HSE06-D3(BJ)//r²SCAN+rVV10 gives the reaction Y* + 3 F* + 3 Sn(acac)2(g) → Y(acac)3(g) + 3 SnF(acac)(g) at the added Y atom (originally bonded to 6 F) on YF$_3$(010) with a single YF$_3$ unit added (lateral cell area of 1.66 nm²) (remark: r2SCAN+rVV10 missed its lab check on which materials etch) an overall reaction energy per atom removed of 1.19 eV. harmonic transition-state theory on RPBE//rev-vdW-DF2 gives the elementary step CH$_3$CCHCCH$_2$* → CH$_2$CCHCCH$_2$* + H* on the Al/Cu-terminated η2-CuAl(001) surface, with cell axes ordered b < c < a a log10 k$_{fwd}$ (s⁻¹) at 200 °C of -1.5, a log10 k$_{fwd}$ (s⁻¹) at 300 °C of 0.9, a log10 k$_{fwd}$ (s⁻¹) at 400 °C of 2.6 and a log10 of the reverse rate constant in s⁻¹ at 300 °C, per site at unit coverages of 5.4. transition-state theory on r²SCAN+rVV10 with PBEsol's prefactor gives isolated Au(ads) at step B (triangular microfacet) of Ti(0001) (remark: this method missed its lab check on barriers) a hopping rate per path for step descent at 25 °C of 75 s⁻¹, a hopping rate per path for step descent at 100 °C of 8800 s⁻¹, a hopping rate per path for step descent at 250 °C of 2e+06 s⁻¹ and a hopping rate per path for step descent at 400 °C of 4.1e+07 s⁻¹. r²SCAN ΔSCF on r²SCAN+rVV10 geometries gives a surface Hf atom (bonded to H and 6 O; 2.1 Å below the adsorbate-free surface's top heavy atom) beside intact adsorbed AlHMe2 on ($\bar{1}$11)-oriented monoclinic HfO$_2$ after surface hydroxylation (2.3 × 10¹⁴ terminal and 2.3 × 10¹⁴ bridging OH groups/cm²) (θ = 0.76 nm⁻²) (remark: its lab check passed, but had no case like this; a bond of the surface opens; less sure for a transition metal in a compound) a ΔBE(Hf 4f7/2) vs. the substrate peak of -0.01 eV, a Hf 4f7/2 initial-state shift vs. the substrate line of -0.02 eV and a core-hole screening contribution to the Hf 4f7/2 BE shift relative to the substrate signal of 0.01 eV. HSE06 hybrid DFT predicts that V_O near the Al$_2$SiO$_5$/GaN(0001) interface (4.0 Å deep in amorphous Al$_2$SiO$_5$, from the Ga-face GaN(0001) interface (no. 1), at a site with bonds to 2 Al and 1 Si) (remark: one site in one model; a nearby site is lower; a lower state of another sort isn't counted; includes a wider rearrangement of the stack; a lower structure may be missing; this method missed its lab check; includes rebonding) has a configuration coordinate displacement ΔQ for the +2/0 transition of 20.4 amu^½ Å. rev-vdW-DF2//r²SCAN+rVV10 gives NH$_2$ at the mono-F-terminated Si(111) surface, one F per topmost Si (molecularly adsorbed at 0.87 per nm²) (remark: not checked against measurements; an idealized termination) a ΔE$_{ads}$ (negative means binding) of -1.93 eV. r2SCAN meta-GGA predicts that an O atom (bonded to 1 In and 3 Zn; 2.80 Å from the defect) at interstitial H (charge -1; as H on metal; nearest metals Zn at 1.6 Å, In at 1.9 Å, Zn at 2.4 Å, Zn at 2.5 Å and Ga at 2.9 Å) in amorphous mixed oxide of indium, gallium and zinc in the atomic proportions 2:1:3 (remark: such values missed their lab check; a learned potential made the glass; usually not the lowest form at this charge) has a ¹⁷O quadrupole coupling C_Q (eQV_zz/h) of 2.43 MHz and an asymmetry parameter η of the electric field gradient tensor of 0.60. r2SCAN meta-GGA gives Os diffusing by the vacancy mechanism in VN (P$\bar{6}$m2, #187) (V-site substitutional–vacancy pair, vacancy also on the V site) (remark: not checked against measurements; activation energies built on it missed their lab check) an activation energy for migration in the [001] direction of 3.00 eV, an upper limit on the migration energy for diffusion in all three dimensions of 4.13 eV and a highest transition-state energy among the impurity hops, referenced to the ground-state impurity–vacancy complex of 2.31 eV. DD-r²SCAN gives Sc incorporated on the Ce sublattice (ScCe) in ceria (CeO$_2$) (spin magnetic moments of 3 and 2 μB in charge states +2 and +1, respectively) (remark: the same atoms are lower as another defect; such values missed their lab check) a vertical transition energy for radiative electron capture, initial charge state +2 of 1.55 eV and a vertical absorption energy for exciting a valence band electron to the defect at charge +2 of 2.05 eV. CCSD(T)//ωB97X-D3(BJ) predicts that the gas-phase oxidative addition RhCl(CO) + H2S → RhH(SH)Cl(CO) (remark: the same calculation in ωB97M-V missed its lab check on activation energies; its basis overbinds saddles with such heavy atoms, so the barrier is probably too low) has a H(TS) − H(separated reactants) at 298 K on the triplet (S = 1) surface of 25.7 kJ/mol. harmonic transition-state theory on RPBE//rev-vdW-DF2 predicts that the reaction SiH4* → SiH3* + H* on Ru/Si-terminated CsCl-type RuSi(110) precovered with 8.2 Cl per nm² (0.97 nm² cell) (remark: the layer has a lower arrangement that the search missed; the surface itself rearranges; the layer rearranges into a higher form than its reference, and a lower one may exist; the search may have missed a lower arrangement of the layer; any barrier to entering the layer is left out) has a log10 of the reactive sticking coefficient at 300 °C, neglecting site blocking by the layer of -10.1. harmonic transition-state theory on RPBE//rev-vdW-DF2 gives the reaction Sc(Me-amd)Cp2* → Sc(Me-amd)(Cp)* + (Cp)* on Al/Sc-terminated Al3Sc(111) precovered with 15.3 Al per nm² (2.03 nm² cell, Me-amd: N,N'-dimethylacetamidinate) (remark: the surface itself rearranges; the layer rearranges into a higher form than its reference, and a lower one may exist; the path may rise further; only an estimate, as no saddle converged; may be too fast, as any rise to the separated fragments isn't counted) a log10 of the reactive sticking coefficient at 300 °C of -23.1. r2SCAN meta-GGA gives an interstitial Mn in porous organosilicate glass (SiCOH) (methyl:Si ratio 2:3) (charge state +2, E$_F$ at midgap, averaged over the lowest-energy site of each cell) (remark: not checked against measurements; the glass is a bond-switching model) a solution energy relative to bulk Mn of 2.91 eV and a dissolution energy with respect to a free Mn atom of -0.31 eV. r2SCAN meta-GGA gives the Co interstitial ($\mathrm{Co_{i}}$) in 4H-SiC (4H phase, in the -1 charge state) (remark: such values missed their lab check) an initial-state C 1s BE shift vs. the perfect crystal (avg. of 4 atoms, 2.0 Å from defect center) of -0.17 eV, an initial-state C 1s BE shift vs. the perfect crystal (avg. of 5 atoms, 3.6 Å from defect center) of -0.35 eV and an initial-state chemical shift of the carbon 1s binding energy for one atom 4.8 Å from the centre of the defect, referenced to the perfect lattice of -0.38 eV. ωB97M-V/C-PCM//B3LYP-D4 gives the aqueous cleavage of the Si-H bond of Si-H on the dimer of a nine-atom cage cut from Si(100) and capped with H (a cluster model of silicon) by OH⁻ with N(CH3)4⁺ (3 further explicit waters, etchant at 1 mol/L, its parts already together, associative path) (remark: this method missed its lab check; the change with temperature is unreliable) a log₁₀(k$_{TST}$/s⁻¹) per bond (80 °C, [preassociated etchant] = 1 M) of 2.7. r²SCAN ΔSCF on r²SCAN+rVV10 geometries gives a C atom (bonded to H and 2 O) of intact adsorbed HCOOH on clean Cu(100) (θ = 0.99 nm⁻²) (remark: not checked against measurements) a vacuum-referenced C 1s BE shift (WF of the adsorbate-free surface added) from C coordinated to H and 2 O in HCOOH vapor of -3.47 eV, an initial-state part of the C 1s shift (relative to C bonded to H and 2 O in gaseous HCOOH, after adding the adsorbate-free surface's work function) of 1.19 eV and a final-state (screening) part of the C 1s shift (relative to C bonded to H and 2 O in gaseous HCOOH, after adding the adsorbate-free surface's work function) of -4.66 eV. HSE06 hybrid DFT gives Bi incorporated on the S sublattice (BiS) in ordered ZnSe$_{0.25}$S$_{0.75}$ (P$\bar{4}$3m, #215) (chemically ordered alloy) (remark: not checked against measurements) a 0–0 transition energy for hole capture starting from charge state -1 of 1.63 eV, a Franck–Condon shift for hole capture at charge -1 of 0.43 eV, an avg. phonon energy (h⁺ capture at q = -1) of 25 meV, a lower bound on the Huang–Rhys factor S for hole capture in charge state -1 of 17.6, a classical hole capture barrier (q = -1) of 0.82 eV and a vertical emission energy for radiative hole capture by the -1 state of 1.19 eV. r2SCAN meta-GGA predicts that Ru at the Cu(111)/Ta-terminated rock-salt TaN(111) coincidence interface (most open Cu site substituted (one solute per 0.72 nm²), 13:9 commensurate cells, misorientation 13.9°, TaN strains -2.3% and -2.3%) (remark: not checked against measurements; an idealized interface, with no sites tried inside the TaN; the partner has distorted) has a segregation energy relative to a substitutional site in bulk Cu (negative = favorable segregation) of -0.75 eV. HSE06 on r²SCAN geometries gives an O atom (bonded to 3 In and 1 Zn; 3.17 Å from the defect) at an O vacancy (charge 0; the missing O was bonded to 3 In and 1 Zn; nearest metals In at 1.6 Å, Zn at 1.8 Å, In at 2.0 Å, In at 2.9 Å and In at 3.7 Å) in a-InZnO (In:Zn = 2:1) (remark: such values missed their lab check; a learned potential made the glass; includes a lasting rearrangement of the glass) a ¹⁷O quadrupole coupling C_Q (eQV_zz/h) of -2.29 MHz. HISS predicts that an extra iron atom in an interstitial position near the (001) Si/SiO$_2$ boundary (atomistic model 2) (bonded to 4 O (charge +2) or 6 Si (charge -2), 1.5 Å into Si from interface 1) (remark: one site in one model; one charge is only metastable; includes a wider rearrangement of the stack; the defect moves or rebonds away from this site; a charge may be bound only by the small cell) has a +1/0 CTL with respect to the VBM of Si of 1.75 eV. DFT (PBEsol) gives one adsorbed Ta atom on a (111)-oriented Rh substrate compressed by 3% along both in-plane directions (remark: not checked against measurements) an activation energy for adatom hopping along the easiest direction of 0.340 eV. r²SCAN ΔSCF on HSE06 geometries predicts that an O atom (bonded to 2 Si at 1.57 to 1.59 Å with an angle of 161°; 2.3 Å from the defect's centre; 0.2 Å into the amorphous HfO2 from the SiO2/HfO2 interface nearest the channel's lower face) at interstitial H (charge -1; 0.3 Å into the amorphous HfO2 from the SiO2/HfO2 interface nearest the channel's lower face) in a stack of HfO$_2$/SiO$_2$ bilayer on (110) silicon (remark: atoms' shifts narrowly missed their lab check; one small model of the interface; includes this model's interface dipole) has a ΔE$_B$(O 1s) relative to the average inside the defect-free amorphous SiO$_2$ on the upper channel surface of -0.93 eV. HSE06 ΔSCF on r²SCAN+rVV10 geometries predicts that a C atom (bonded to H and 2 C; one of 5 alike) of intact adsorbed aniline on In$_{0.5}$Ga$_{0.5}$As(110) (clean surface) (θ = 0.69 nm⁻²) (remark: its lab check passed, but had no case like this; the alloy is an ordered stand-in) has a BE(C 1s) relative to E$_{vac}$ of the surface prior to adsorption (single-line experimental calibration) of 289.76 eV. r2SCAN meta-GGA gives the Si adatom on Ni/Si-terminated δ-Ni2Si(101) (ideal cut, lowest-energy termination) (remark: not checked against measurements) an effective formation energy at 300 °C relative to the stoichiometric bulk crystal of 0.26 eV.